Computed values

One impact of a neutral 6.8 eV Xe atom on Pt(111) without adsorbates (incident axis tilted 45° from the surface normal, two top-layer Pt atoms 1.69 and 0.41 Å off axis, slab T = 0 K) was studied in r²SCAN molecular dynamics (remark: not checked against measurements; one trajectory, not a mean), where its final translational energy E_f of scattered Xe equals 4.62 eV, its retained energy fraction of reflected Xe equals 68.0 %, its polar exit angle θf of scattered Xe, measured from the normal equals 61 degrees and its lab-frame scattering angle of reflected Xe w.r.t. its incident direction equals 74 degrees.